{"formula": "Hg2TeSe", "sg": "P-4m2, no. 115", "xc": "RPBE", "average volume per atom [Å³ per atom]": 35.2}